At the level of a mean-field microkinetic model on r2SCAN+rVV10//rev-vdW-DF2 (worse than guessing on published processes), thermal ALD of Ru on Ru(0001) from Ru(PhEt)(chd), then HCOOH (doses: 10 Pa for 2 s then 100 Pa for 10 s, with 5 s purges, PhEt: ethylbenzene, chd: 1,3-cyclohexadiene) (remark: this model missed its lab check; the model has no sink for the precursor's carbon, so any that stays limits growth; self-limited growth, with solid C favoured) shows a net Ru GPC at 400 °C of 1.0 atoms/nm².